According to HSE06, a neutral N-site vacancy in SrCaNI [P6_3mc] (vs. pure elements, 32 atoms/cell) (remark: doubtful: it includes the strain energy of another functional's geometry) has a formation enthalpy of 3.30 eV.